r2SCAN gives Rh6IrPt (P4/mmm) (1 + 1 superlattice) a formation enthalpy of 0.0 eV atom⁻¹. TM gives tetragonal ReNdGe (P4/nmm) a computed band gap Eg of 0.0 eV. LDA gives hexagonal BiSeCl (P6_3mc) a V/N of 28 Å^3/atom. PBEsol gives rhombohedral Ti2CdZnO6 (R3) (superlattice, 2/2 stacking) a V/N of 11 Å^3/atom.